Computed values

r2SCAN run on wurtz-stannite Cu2CdSiSe4, +1% uniaxial strain along [100] finished: E_strain = 0.491 meV per atom, uniaxial normal stress (compression negative) = 0.703 GPa
PET-MAD-S 1.6 (machine-learned potential) run on chalcostibite CuSbS2 (Pnma), +1.5% uniaxial strain along [100] finished: E_strain = 1.349 meV per atom, uniaxial normal stress (compression negative) = 1.375 GPa
rev-vdW-DF2 run on ZrSe2 (zirconium diselenide) (R-3m, no. 166), -0.75% biaxial strain in the (0001) plane finished: E_strain = 1.243 meV per atom, average in-plane stress (tensile positive) = -0.966 GPa
MS2 run on Al2BAs3 (P3m1, no. 156), +1% uniaxial strain along [0001] finished: E_strain = 1.148 meV per atom, uniaxial normal stress (compression negative) = 1.860 GPa
vdW-DF3-opt1 run on CsHF (C2/m, no. 12), +1.5% uniaxial strain along [100] finished: E_strain = 0.565 meV per atom, uniaxial normal stress (compression negative) = 0.591 GPa
r2SCAN run on 6H-SiC (P63mc), +1% biaxial strain in the (11-20) plane finished: E_strain = 3.662 meV per atom, average in-plane stress (tensile positive) = 5.598 GPa
PBEsol run on LaY2LuO6 (P3m1, no. 156), -1% biaxial strain in the (0001) plane finished: E_strain = 2.353 meV per atom, average in-plane stress (tensile positive) = -2.777 GPa
r2SCAN run on LiCa2AgBr6 (R3, no. 146), +3% uniaxial strain along [1-100] finished: E_strain = 1.863 meV per atom, uniaxial normal stress (compression negative) = 0.685 GPa